According to optB86b-vdW, a bilayer of α-In2Se3 (fourfold side up) on α-In2Se3 (fourfold side down) in AbBcA CaBbC stacking (stacking listed bottom to top, anions in uppercase) (remark: not checked against measurements) has an in-plane rigid-layer mode frequency of 11.4 cm^-1 and an interlayer breathing mode of rigid layers of 22.5 cm^-1.